DFT results

Crystal & Space group & Theory & Result \\
\hline
AlZn2SrGe & I4mm, #107 & r²SCAN & calculated band gap 0.00 eV \\
Ga2BaTe4 & Cccm, #66 & r2SCAN+rVV10 shifted to the HSE06 gap & calculated onset above band gap 1.19 eV; onset of direct absorption at 10 per μm 2.62 eV; direct absorption at 589 nm 0.13 per μm; efficiency of an ideal solar cell 0.5 μm thick by direct absorption 7.6 % \\
Re2MnK3O9 & P-3m1, #164 & r2SCAN+U & mean Bader basin volume (K) 15.7 Å³; mean Bader basin volume (Mn) 9.4 Å³; mean Bader basin volume (Re) 9.1 Å³; mean Bader basin volume (O) 12.6 Å³ \\
SnTiS2 & R-3m, #166 & r²SCAN & states at the Fermi level per eV per atom of its element (Ti 3d) 1.44; states at the Fermi level per eV per atom of its element (Sn 5s) 0.080; states at the Fermi level per eV per atom of its element (Sn 5p) 0.44; states at the Fermi level per eV per atom of its element (S 3p) 0.11 \\